Computed values

With rev-vdW-DF2, we obtain for the band of the Si-O stretch of O bonded to Hf and Si (mixed with the antisymmetric Hf-O stretch of O bonded to Hf and Si; Si-O stretch of OH bonded to Si; the lower in wavenumber of 2 such; one mode per cell) at the reacting site after the step O-H* + O-HfI3* → (O)2HfI2* + HI (earlier: HfI4 binds at O-H and loses I as HI) on a-SiO₂ surface at a coverage of 4.1 OH/nm² (1.5 nm² cell) (remark: not checked against measurements; one small patch, and a learned potential made the glass; the product may have lower forms) an infrared intensity (per cell, field normal to the surface) of 0.1 km/mol.
With DFT (PBEsol), we obtain for the band of the umbrella of GeH3 bonded to Ge (one mode per cell) at the reacting site after the step Ge2H6(g) → Ge2H5* + H* (at the two atoms of one dimer (bare Ge and bare Ge)) on Si (001) (2×1 phase, H-capped elsewhere) (2.4 nm² cell) (remark: not checked against measurements; the product may have lower forms; rough, from few k-points) an infrared intensity (per cell, summed over both in-plane directions) of 280 km/mol.